{"compound": "AlBN2", "space_group": "P-4m2", "system": "+4.5% shear strain between [001] and [100]", "method": "DFT-LDA", "electron band mass [m0]": 0.42}
{"compound": "GaB2N2P", "space_group": "P3m1", "method": "r2SCAN+SOC", "electron band mass [m0]": 0.41}
{"compound": "wurtzite cadmium sulphide", "system": "at 1.5 GPa", "method": "DFT (r2SCAN)", "electron band mass [m0]": 0.15, "lab value": "CdS (P63mc) at ambient pressure: electron mass 0.2 m_e (300 K)"}
{"compound": "TiSi2C3", "space_group": "I-4m2", "method": "GLLB-SC", "remark": "doubtful", "electron band mass [m0]": 1.90}
{"compound": "gallium phosphide", "system": "-2.25% biaxial strain in the (001) plane", "method": "DFT (PBE)", "electron band mass [m0]": 0.32, "lab value": "unstrained GaP (zincblende, F-43m): electron mass 0.35 m_e"}
{"compound": "K4CdSb2", "space_group": "R-3m", "method": "DFT-LDA", "electron band mass [m0]": 0.22}
{"compound": "zincblende zinc sulphide", "space_group": "F-43m", "method": "DFT-LDA", "electron band mass [m0]": 0.17, "lab value": "electron mass 0.34 m_e (cubic)"}
{"compound": "rhombohedral potassium niobate", "system": "-2.25% biaxial strain in the (0001) plane", "method": "LAK", "electron band mass [m0]": 0.94}